Compound	System	Functional	Change in volume [%]
iodargyrite (AgI)	at 2 GPa	DFT (PBEsol)	-4.992
delafossite AgInO₂	at 4 GPa	DFT (PBEsol)	-3.084